| crystal | symmetry | system | method | median mean free path Λ of thermal energy carriers [nm] | κ-weighted median phonon speed [km s⁻¹] | median lifetime of heat-carrying phonons [ps] |
|---|---|---|---|---|---|---|
| trihafnium tetranitride | C2/m | for T = 600 K | r2SCAN meta-GGA | 13 | 2.9 | 5.1 |
| ordered HgGe0.5Si0.5P2 | I-4 | for T = 300 K | r2SCAN meta-GGA | 80 | 2.0 | 35 |
| F6GaV | R-3 | for T = 600 K | r2SCAN+U | 8.7 | 3.4 | 2.6 |
| Ca3O6Ru | P21/c | for T = 300 K | r2SCAN meta-GGA | 22 | 3.3 | 5.0 |